Crystal & Space group & System & Functional & Remark & Fermi-level DOS per atom [states/(eV atom)] \\
\hline
cubic TaN (tantalum(III) nitride) & Fm-3m & randomly located tantalum vacancy defects (V_Ta), 12% of Ta sites, equivalent to 5.8 per 100 total lattice sites & LDA on PBEsol geometries & the perfect host distorts too & 0.29 \\
cubic Rh (elemental rhodium) & Fm-3m & randomly distributed O interstitials, defect-to-lattice-site ratio 2.9:100 & r2SCAN on PBEsol geometries & - & 1.2 \\